DFT results

α-cristobalite SiO2(101) with 4.9 single silanols per nm², reaction O-VO(OiPr)2* + H2O → O-V(OH)2(OiPr)2* (addition across a double bond; following O-H* + VO(OiPr)3 → O-VO(OiPr)2* + iPrOH; the grafted V is bonded to one O of the surface), 1.63 nm² cell / r2SCAN+rVV10 / change in activation energy on including ZPE, with the adsorbed state as the initial state -0.13 eV / difference in zero-point energy between the transition state and the separated reactants -0.02 eV / zero-point energy correction to the adsorption energy before reaction 0.10 eV / zero-point vibrational contribution to the energy of reaction, with the separated reactants as the zero of energy and the product as the final state 0.09 eV
otherwise H-covered Ge(001) with a (2×1) reconstruction, reaction Sb(CH3)3(g) → Sb(CH3)2* + CH3* (dissociative adsorption) at the two atoms of one dimer (bare Ge and bare Ge), cell cross-section 2.56 nm² parallel to the surface / r2SCAN+rVV10 / change in activation energy on including ZPE, with the adsorbed state as the initial state -0.05 eV / difference in zero-point energy between the transition state and the separated reactants 0.01 eV / zero-point energy correction to the adsorption energy before reaction 0.05 eV